Simulation summary

ordered BiSbSe0.5S1.5Te, 2D sheet by SevenNet-l3i5+D3(BJ) (machine-learned potential) (remark: doubtful: the cell and its end members may not have kept one structure) → energy of mixing from BiSbSe2Te and BiSbS2Te as such sheets 0.039 meV/atom